Ni2PdGe4 (R-3m) by r2SCAN -> mean atoms-in-molecules (AIM) charge on Ni -0.30 e, mean atoms-in-molecules (AIM) charge on Pd -0.38 e, mean atoms-in-molecules (AIM) charge on Ge 0.24 e
CuGa2O4 (P4122) by r2SCAN+U -> mean atoms-in-molecules (AIM) charge on Cu 1.24 e, mean atoms-in-molecules (AIM) charge on Ga 1.97 e, mean atoms-in-molecules (AIM) charge on O -1.30 e
La4AgGa12 (Im-3m) by r2SCAN -> mean atoms-in-molecules (AIM) charge on La 1.34 e, mean atoms-in-molecules (AIM) charge on Ag -0.44 e, mean atoms-in-molecules (AIM) charge on Ga -0.41 e
Ba3SiO5 (P-43m) by r2SCAN -> mean atoms-in-molecules (AIM) charge on Ba 1.56 e, mean atoms-in-molecules (AIM) charge on Si 3.29 e, mean atoms-in-molecules (AIM) charge on O -1.59 e
LaRu2B2 (Fddd) by r2SCAN -> mean atoms-in-molecules (AIM) charge on La 1.58 e, mean atoms-in-molecules (AIM) charge on Ru -0.44 e, mean atoms-in-molecules (AIM) charge on B -0.35 e
Nd3Cu4Sn4 (Immm) by r2SCAN -> mean atoms-in-molecules (AIM) charge on Nd 1.45 e, mean atoms-in-molecules (AIM) charge on Cu -0.33 e, mean atoms-in-molecules (AIM) charge on Sn -0.76 e
GdCuSnSe2S (Cmcm) by r2SCAN -> mean atoms-in-molecules (AIM) charge on Gd 1.82 e, mean atoms-in-molecules (AIM) charge on Cu 0.34 e, mean atoms-in-molecules (AIM) charge on Sn 1.08 e, mean atoms-in-molecules (AIM) charge on Se -1.04 e, mean atoms-in-molecules (AIM) charge on S -1.16 e
Pd2NiGa (Fm-3m) by r2SCAN -> mean atoms-in-molecules (AIM) charge on Pd -0.42 e, mean atoms-in-molecules (AIM) charge on Ni 0.19 e, mean atoms-in-molecules (AIM) charge on Ga 0.65 e